Simulation summary

formula; symmetry; case; functional; remark; result
WSi2O6; C2/c, no. 15; start: HSE06; DFT (HSE06); -; band gap of the HSE06 run from which G0W0 starts 1.96 eV
normal spinel MgGa2O4; -; -; HSE; -; theoretical least direct gap 5.14 eV
GaAs3O9; C2/c; -; r2SCAN+U; -; "density 4.10 g/cm³; energy above competing phases 47 meV/atom"
Ho2ScHfRe6Os2; P3m1, no. 156; (01-11)-oriented surface; r²SCAN; -; surface energy 2.72 J/m²
Rb2TeSe3; P2_13, no. 198; -; r2SCAN+rVV10; -; net magnetic moment 0.00 μB per atom
RbHgBr3; P4/mmm, no. 123; -; DD-RSH-CAM with spin-orbit coupling; -; theoretical band gap 2.88 eV
Zr2Mn3Ge; P6_3/mmc, no. 194; -; r²SCAN; -; bulk modulus 95 GPa
Li3Mg2Cr3Si4O16; C2/m, no. 12; neutral V_O center; r2SCAN+U; -; change of the net moment by a vacancy 0.00 μB
Mg31Zn8GeO40; P4/m, no. 83; -; r²SCAN; -; theoretical band gap 2.29 eV
CaZrSb2; P-3m1, no. 164; (01-12)-oriented surface; r²SCAN; -; work function 3.86 eV
BaCu8In7O15F; Cm, no. 8; (010)-oriented surface; r²SCAN; -; surface energy 1.15 J/m²
Li3Ti3Ta5Ir8Si8; R3m; (01-18) surface; r²SCAN; may be polar; surface energy 2.09 J/m²
Nb2WO8; Pmmn, no. 59; -; r²SCAN; -; "density 5.37 g/cm³; energy above competing phases 13 meV/atom; cohesive energy 6.63 eV/atom"
Ti2FeCo3GaGe; R3m, no. 160; (01-18)-oriented surface; r²SCAN; -; surface energy 2.15 J/m²
In6S7; P2_1/m, no. 11; -; HSE; -; formation energy -0.62 eV per atom
C3F4; Pbcn, no. 60; -; r2SCAN+rVV10; -; "density 2.34 g/cm³; energy above competing phases 649 meV/atom; cohesive energy 4.62 eV/atom"
ScHfTaO6; Pbcn, no. 60; -; HSE; -; "electronic permittivity 4.26; lowest optical vibration at Γ 50 cm⁻¹; highest vibration at Γ, with the longitudinal shift 833 cm⁻¹"
KCa2LaFe2O6(TeO3); P21; -; r²SCAN; -; bulk modulus 47 GPa
Li3IrPd4Cd4In4; P-43m; -; r2SCAN+rVV10; -; volume 16.9 Å³ per atom
YWN3; C2/c, no. 15; -; HSE; -; "theoretical least direct gap 3.54 eV; theoretical band gap with spin-orbit coupling 3.36 eV"
Cd2ZnBeTe4; I-4, no. 82; H_i center; r²SCAN; -; "volume that one added H atom takes up 4.9 Å³; change of the cell's net moment with one H atom added 0.00 μB"
Be4Sb2Te3; I4_1/amd, no. 141; (103)-oriented surface; r2SCAN+rVV10; -; surface energy 0.71 J/m²
L12 Zr3Al; -; (110)-oriented surface; r²SCAN; -; surface energy 1.97 J/m²
ZnInAlSnN4; P2_1, no. 4; -; r2SCAN+rVV10; -; formation energy -0.52 eV per atom